PBEsol+D3(BJ) predicts that Mg2Zn2Se3Te [Cm] (remark: doubtful: it includes the strain energy of another functional's geometry) has an energy of formation of -0.8 eV/atom. SevenNet-0+D3(BJ) (machine-learned potential) predicts that AgAsNF [R3m] has an energy of formation of -0.3 eV/atom.